Simulation summary

Within r²SCAN, wurtzite GaN with 8.33% Sb on the cation sublattice (zero stress, one Ga44Sb4N48 special quasirandom structure (SQS)) (remark: not checked against measurements) is found to have a thickness-extensional coupling factor squared, k_t² of 0.0 %.